a-SiOₓ (x = 1.75, Si₄₀O₇₀ model), reaction Si-O + HCl → Si-Cl + H-O of one molecule with one Si-O bond, at one 1.62 Å bond picked as typical, with the attacked Si bonded to 3 O and 1 Si, and the leaving O to 2 Si at an angle of 156° to the bond / r2SCAN on r2SCAN+rVV10 geometries (remark: not checked against measurements; the glass is a bond-switching model) / energy of the pre-reaction complex relative to the gas-phase molecule and the bare glass: 1.16 eV
gaseous SeH(hmds), name: (bis(trimethylsilyl)amido)hydridoselenium / r2SCAN-D4//ωB97X-D3(BJ) (remark: not checked against measurements) / ionization energy without geometry relaxation: 8.17 eV / ionization energy (adiabatic): 7.12 eV / electron affinity E(optimized neutral) − E(optimized anion): 1.05 eV / vertical photodetachment energy of the anion: 2.62 eV
amorphous InGaZn₄O₇ with an amorphous HfO₂ overlayer, In atom (bonded to 1 H at 1.80 Å and 4 O at 2.11 to 2.17 Å; bonded to the added H; 1.8 Å into the amorphous InGaZn4O7 from the interface) at an O vacancy with added 2 H (charge +2; 1.4 Å into the amorphous InGaZn4O7 from the interface) in a stack / r2SCAN ΔSCF on HSE06 geometries (remark: atoms' shifts narrowly missed their lab check; one small model of the interface; includes a wider rearrangement of the stack; atoms move off their sites) / In 3d BE shift vs. the same atom without the defect: 0.03 eV
adsorbed Mn monomer on Ru(0001) stretched biaxially by 3% / r2SCAN+rVV10 (remark: not checked against measurements; the program warned about an electronic state) / E_d (hopping, easiest direction): 0.209 eV
the product complex of the gas-phase ligand exchange Mo((CH3)3CN)2(N(CH3)2)2 + AlH3 → MoH((CH3)3CN)2(N(CH3)2) + AlH2(N(CH3)2), singlet / ωB97M-V//ωB97X-D3(BJ) (remark: not checked against measurements) / enthalpy minus the summed enthalpies of the isolated reactants, all at 298 K: -221.5 kJ/mol
bare Mo(110), surface Mo atom (bonded to 10 Mo, and to Si of the adsorbate; level with the adsorbate-free surface's top heavy atom; one of 2 alike) beside reacted SiH3Cl (split into SiH2 (on Mo), H (on Mo) and Cl (on Mo)), coverage 0.89 per nm² / r2SCAN+rVV10 (remark: other products may be lower) / shortest Mo–Mo bond: 2.64 Å / longest Mo–Mo bond: 3.21 Å / Mo(surface)-Si(adsorbate) bond distance: 2.46 Å
cubic BP, interstitial Mo atom, neutral, 1e20 defects/cm³, 300 K, relaxation-time approximation / r2SCAN + T-matrix and Boltzmann transport (remark: this method missed its lab check; may not be converged in the phonon mesh; rough, as an atom is too loosely held to be harmonic) / vibrational frequency below which modes carry 50% of the phonon heat flux: 6.4 THz / MFP at the 50% point of the phonon thermal conductivity accumulation function: 37 nm
Ca-Nb codoped zincblende GaN with 25% and 12.5% of the cations replaced, respectively, stress-free, one quasi-random Ga30Ca12Nb6N48 cell / DFT (PBEsol) (remark: the same calculation in HSE06 missed its lab check) / calculated energy band gap (counting any defect levels): 1.08 eV
the gas-phase oxidative addition RhCl3 + Cl2 → RhCl5 / CCSD(T)//ωB97X-D3(BJ) (remark: the same calculation in ωB97M-V missed its lab check on transition metals' reaction enthalpies; a ground state's spin is unsure; the path may end in a higher isomer of the product) / molar reaction enthalpy Δ_rH at T = 298 K: -30.3 kJ/mol
monoclinic ZrO₂, O–Si complex (Oᵢ–Si_Zr), charge -1, spin 1/2, about C1 symmetry, nucleus: O with 3 Zr at 2.01 to 2.16 Å and 1 O at 2.29 Å, 2.29 Å from the atom with the most spin / DD-PBE0 on HSE06 geometries (remark: this charge is never the stable one) / a_iso(¹⁷O): -4.88 MHz / anisotropic part b of the ¹⁷O hyperfine interaction (A∥ = a_iso + 2b): -5.07 MHz / oxygen-17 quadrupole coupling constant (QCC): 2.54 MHz / spin-up minus spin-down electron count in the atom's Voronoi cell: 0.027 electrons
Ga(OH)₂(H₂O)-NHGa(OH)₂(H₂O) + HF₂⁻ + NH₄⁺ reaction (aqueous, Ga-N cleavage, GaN cluster model), 3 further explicit waters, etchant at 1 mol/L, its parts already together, a path on which the metal first binds the new group / PBE0-D3(BJ)/SMD//B3LYP-D4 (remark: this method missed its lab check; includes the metal's uptake of water; the metal may hold too few waters; forms with a further bridge, which can be much lower, were left out) / Gibbs free energy change at 25 °C from the separated reactants to transition state 1 (Ga-F bond-forming step): 3.2 kJ/mol
amorphous oxide of In and Ga in the atomic ratio 1:1, In atom (bonded to 5 O; to 6 O without the defect; 2.58 Å from the defect) at an O vacancy (charge 0; the missing O was bonded to 3 In and 1 Ga; nearest metals In at 1.7 Å, Ga at 1.8 Å, In at 2.2 Å, In at 2.6 Å and Ga at 3.0 Å) / DFT (r2SCAN) (remark: not checked against measurements; a learned potential made the glass; with the core hole its sign may differ) / In 1s XPS binding energy shift (initial-state approximation) referenced to the mean of all In sites in the defect-free film: -0.08 eV / initial-state chemical shift of the In 1s XPS binding energy from the same atom's defect-free value: 0.23 eV
oxidative addition reaction Rh(CH₂CHCH₂)(CO)₂ + CH₃CH₂I → Rh(CH₂CHCH₂)(C₂H₅)I(CO)₂ in the gas phase / r2SCAN-D4//ωB97X-D3(BJ) (remark: the same calculation in ωB97M-V missed its lab check on transition metals' reaction enthalpies; the path may end in a higher isomer of the product) / molar reaction enthalpy Δ_rH at T = 298 K: -43.7 kJ/mol
amorphous Ga-Zn oxide (Ga:Zn = 2:1), Zn atom (bonded to 4 O; 3.46 Å from the defect) at an O vacancy holding one H (charge +1; as H on metal; the missing O was bonded to 3 Ga; nearest metals Ga at 1.6 Å, Ga at 2.7 Å, Ga at 3.2 Å, Ga at 3.4 Å and Zn at 3.4 Å) / DFT (r2SCAN) (remark: not checked against measurements; a learned potential made the glass; without the cell's charged background, about 0.2 eV higher per unit of positive charge; with the core hole its sign may differ) / Zn 1s XPS binding energy shift (initial-state approximation) referenced to the mean of all Zn sites in the defect-free film: 0.49 eV / initial-state chemical shift of the Zn 1s XPS binding energy from the same atom's defect-free value: -0.10 eV
bare α-Al2O3(0001), reaction SiH(NMe2)3 → SiH(NMe2)2* + NMe2* (dissociative adsorption), 1.37 nm² cell / r2SCAN+rVV10 / highest occupied orbital energy E_HOMO of the unreacted slab (vacuum level at zero): -6.70 eV / E_LUMO of the slab vs. vacuum (before the step): -1.34 eV / outward dipole change Δμ per cell (TS − initial surface): 0.63 e Å
SiHCl₃* → SiCl₃* + H* on Co/Si-terminated CoSi(100) with 1.9 EtCp/nm² preadsorbed, 1.56 nm² cell / r2SCAN+rVV10//rev-vdW-DF2 (remark: the same calculation in rev-vdW-DF2 missed its lab check on clean surfaces' barriers; the slab's lower magnetic state isn't used; it binds differently on the clean surface; the clean surface's cell may differ in width; the clean surface's value is doubtful) / ΔE_TS relative to the clean surface (gas-phase reference for both): 1.18 eV
Ni3Si [Pm-3m], Na migration by the interstitial mechanism / DFT (r2SCAN) (remark: not checked against measurements) / 3D migration barrier: 1.67 eV / transition-state solution energy of Na, highest saddle, vs. elemental bulk Na: 7.87 eV
clean Si(100)-p(2×2) with buckled dimers, C atom (bonded to 2 H, N and C; C-N 1.46 Å, C-C 1.53 Å; one of 2 alike) of intact adsorbed Hf(NEtMe)4, coverage 0.42 per nm² / r2SCAN on r2SCAN+rVV10 geometries / net Bader charge of the carbon atom in the ground state: 0.37 e / atoms-in-molecules (AIM) charge on C with the core vacancy present and its charge counted: -0.76 e / adsorbate Bader electron gain in the core-hole state (overstates charge transfer): 0.22 / spread of the C 1s initial-state shifts across like atoms (highest minus lowest): 0.19 eV
the gas-phase protolysis TaH2Cp2I + HI → TaHCp2I2 + H2 / transition-state theory with Eckart tunneling on PW6B95-D3(BJ)//ωB97X-D3(BJ) (remark: the same calculation in ωB97M-V missed its lab check on rates) / log₁₀[k_∞(100 °C)/(cm³ molec⁻¹ s⁻¹)]: -15.9 / log₁₀[k_∞(200 °C)/(cm³ molec⁻¹ s⁻¹)]: -15.3 / log₁₀[k_∞(300 °C)/(cm³ molec⁻¹ s⁻¹)]: -14.8 / log₁₀[k_∞(400 °C)/(cm³ molec⁻¹ s⁻¹)]: -14.5
an extra Ag atom in silicon-rich hydrogenated amorphous silicon nitride (SiN:H) with 13% H, charge -1, mean over cells' lowest sites / DFT (r2SCAN) (remark: the glass is a bond-switching model) / net spin moment: 0.0 μ_B
amorphous In-Ga-Zn oxide (In:Ga:Zn = 2:3:1), Ga atom (bonded to 4 O; 3.94 Å from the defect) at an O vacancy with one H 2.9 Å away (charge -1; as H on metal; the missing O was bonded to 2 In and 2 Ga; the metals nearest to the vacant site are Zn at 0.9 Å, In at 2.2 Å, In at 2.4 Å, Ga at 2.6 Å and Zn at 3.4 Å) / DFT (r2SCAN) (remark: such values missed their lab check; a learned potential made the glass; metals trap two of the electrons, and in HSE06 such forms are almost never as stable as charge +1; the sign means little, as η is near 1) / ⁷¹Ga QCC (C_Q): -11.9 MHz / asymmetry parameter of the nuclear quadrupole interaction: 0.90
GaAs(110) surface without adsorbates, reaction H2O(g) → OH* + H* (dissociative adsorption; OH goes to the Ga atom and H to the As atom) at two top atoms that face each other across a trough (bare Ga and bare As), 1.35 nm² cell / ωB97M-V//r2SCAN+rVV10 (remark: r2SCAN+rVV10 missed its lab check on barriers) / barrier height referenced to the adsorbed state: 1.12 eV / ΔE_TS with reactants at infinite separation as reference: 0.19 eV / ΔE‡_rev: 0.35 eV
baddeleyite-type HfO₂, S–In complex (S_O–In_Hf), charge 0, spin 1/2, on the O site with 3 Hf at a mean 2.08 Å, about C1 symmetry, nucleus: S with 1 In at 2.36 Å, 2 O at 2.36 to 2.62 Å and 3 Hf at 2.46 to 2.84 Å, part of the defect and with the most spin / PBEsol on HSE06 geometries (remark: this charge is never the stable one; the isotropic part lacks core polarization) / ³³S Fermi contact hyperfine coupling: 35.0 MHz / dipolar part T of the ³³S hyperfine tensor (A∥ = A_iso + 2T): 46.0 MHz
extra Au atom in fluorosilicate glass (SiOF) with 7% F, charge -1, Fermi level at mid-gap, mean over cells' lowest sites / PBEsol on r2SCAN geometries (remark: not checked against measurements; the glass is a bond-switching model) / heat of solution relative to bulk Au: 3.88 eV / dissolution energy with respect to a free Au atom: 0.15 eV